{"formula": "amorphous phase of Ta₃₆Si₁₄N₅₀", "case": "spin-unpolarized, bonds defined by d ≤ r_cov(A) + r_cov(B) + 0.45 Å", "xc": "DFT (r2SCAN)", "remark": "a learned potential made the glass", "average first-shell coordination of Ta by Si": 1.72, "mean number of tantalum atoms coordinating each Ta atom": 7.30}